At the r²SCAN+rVV10 level, an atomically thin sheet of 3R-tungsten disulfide in R3m, no. 160 (number of layers: 1) shows a direction-averaged hole mass mh (harmonic mean) of 0.407 m_0.
According to GGA-PBE, HfSi2N4 in Pm (remark: doubtful) has a direction-averaged hole mass mh (harmonic mean) of 1.664 m_0.
According to GLLB-SC, Ga2SeS in P3m1, no. 156 has a direction-averaged hole mass mh (harmonic mean) of 0.435 m_0.
According to vdW-DF-cx, HfSnSe2S2 in Cm, no. 8 has a direction-averaged hole mass mh (harmonic mean) of 0.307 m_0.
At the AM05 level, InGa2AsP2 in Cc, no. 9 shows a direction-averaged hole mass mh (harmonic mean) of 0.157 m_0.
According to GGA-PBEsol, GeCSi2O8 in C2, no. 5 has a direction-averaged hole mass mh (harmonic mean) of 2.622 m_0.
According to r²SCAN+D3(BJ), an atomically thin sheet of Sn2S3Se in Cm, no. 8 (number of layers: 1) (remark: doubtful) has a direction-averaged hole mass mh (harmonic mean) of 0.473 m_0.
According to PBE+rVV10L, a sheet of WSSe in R3m (1 layer) has a direction-averaged hole mass mh (harmonic mean) of 0.474 m_0.
At the GGA-PBE level, Mg2CdHg2S5 in I-4m2 shows a direction-averaged hole mass mh (harmonic mean) of 0.364 m_0.
According to GGA-PBE, BaPbSSe in R3m, no. 160 has a direction-averaged hole mass mh (harmonic mean) of 0.423 m_0.
At the GGA-PBE level, Mg3ZnCd2Te6 in P31m, no. 157 shows a direction-averaged hole mass mh (harmonic mean) of 0.285 m_0.
According to GGA-PBE, Cd3Ga2GeO8 in Cm, no. 8 (remark: doubtful) has a direction-averaged hole mass mh (harmonic mean) of 3.211 m_0.
According to GGA-PBE, CsLi2AuS2 in C2/m, no. 12 has a direction-averaged hole mass mh (harmonic mean) of 1.631 m_0.
At the GGA-PBE level, Na2ReI6 in R-3, no. 148 shows a direction-averaged hole mass mh (harmonic mean) of 2.079 m_0 and a largest atomic spin magnetic moment of 2.703 μ_B.
At the GGA-PBEsol level, InAl4GaAs6 in P3m1 shows a direction-averaged hole mass mh (harmonic mean) of 0.228 m_0 and a mixing energy relative to InGa5As6 and InAl5As6 in the P3m1 structure of 0.732 meV/atom.
According to GGA-PBEsol, ScIn6GaO12 in R3, no. 146 (remark: doubtful) has a direction-averaged hole mass mh (harmonic mean) of 3.043 m_0.
At the LDA level, SnPtS4 in P2/m, no. 10 shows a direction-averaged hole mass mh (harmonic mean) of 0.411 m_0.
According to r²SCAN, scandium aluminate in R3c, no. 161 has a direction-averaged hole mass mh (harmonic mean) of 1.112 m_0.
According to PBE+D3(BJ), a sheet of 1T-SnSe2 in P-3m1 (1 layer) has a direction-averaged hole mass mh (harmonic mean) of 0.375 m_0.
According to PBE+D3, Cd3SSeTe in Imm2 has a direction-averaged hole mass mh (harmonic mean) of 0.180 m_0.
According to r²SCAN, BaSrZrSnO6 in I4/mmm, no. 139 (remark: doubtful) has a direction-averaged hole mass mh (harmonic mean) of 1.373 m_0.
At the r²SCAN level, SnGe4STe4 in R3m, no. 160 shows a direction-averaged hole mass mh (harmonic mean) of 0.063 m_0.
According to LDA, Sr2HfZrS2O4 in I4/m, no. 87 (remark: doubtful) has a direction-averaged hole mass mh (harmonic mean) of 3.443 m_0.
At the PBE+D3(BJ) level, an atomically thin sheet of Hf2ZrTiS8 in P2/m, no. 10 (N = 2 layers) shows a direction-averaged hole mass mh (harmonic mean) of 0.233 m_0.
According to optB88-vdW, an atomically thin sheet of BiSbSeTe2 in R3m, no. 160 (number of layers: 1) has a direction-averaged hole mass mh (harmonic mean) of 0.569 m_0.
At the GGA-PBEsol level, MgZnScAl3O8 in R3m (remark: doubtful) shows a direction-averaged hole mass mh (harmonic mean) of 1.676 m_0.
According to WC, Ca2Pt3O8 in R-3m, no. 166 has a direction-averaged hole mass mh (harmonic mean) of 2.787 m_0.
According to GGA-PBE, In2Ga2AlP5 in R3m has a direction-averaged hole mass mh (harmonic mean) of 0.228 m_0.
According to LDA, SnGeSi2O8 in P-1, no. 2 has a direction-averaged hole mass mh (harmonic mean) of 1.345 m_0.
According to LDA+U, VCrO2Cl2 in Pmm2 has a direction-averaged hole mass mh (harmonic mean) of 2.053 m_0, a polycrystalline shear modulus in the Voigt-Reuss-Hill approximation of 32.96 GPa, a modulus of elasticity (Hill average) of 81.86 GPa and a largest atomic spin magnetic moment of 2.945 μ_B.
According to GGA-PBE, Mg2CdPbF8 in I4/mmm, no. 139 has a direction-averaged hole mass mh (harmonic mean) of 2.608 m_0.
According to rev-vdW-DF2, an atomically thin sheet of SnGeSe2 in Pmc21, no. 26 (N = 2 layers) has a direction-averaged hole mass mh (harmonic mean) of 0.254 m_0.